| Crystal | Space group | System | Functional | Remark | Total magnetic moment per cell [Bohr magnetons] | Maximum atom-resolved spin moment [Bohr magnetons] |
|---|---|---|---|---|---|---|
| Ga1 In1 N5 Sc3 | No. 8 | neutral vacant Sc site (Va_Sc) (site 3 of 3), 30 atoms per supercell | GGA-PBEsol | doubtful: the moment doesn't fit the electron count, so bands are partly filled on this k-mesh | 1.195 | 0.128 |